{"formula": "(101) surface of α-cristobalite SiO2 with 4.9 Q³ silanols/nm²", "case": "band of the O-H stretch of weakly hydrogen-bonded OH bonded to Si (the higher in wavenumber of 2 such; one mode per cell) at the reacting site after the step O-Hf(C5H5)(OH)2* + H2O → O-Hf(OH)3* + CpH (earlier: HfCp(NMe2)3 binds at O-H and loses NMe2 as HNMe2, then H2O replaces the grafted group's NMe2 with OH, releasing HNMe2 (twice)), 1.6 nm² cell", "xc": "rev-vdW-DF2", "remark": "such values missed their lab check in r2SCAN+rVV10; the product may have lower forms", "harmonic vibrational frequency [cm^-1]": 3614}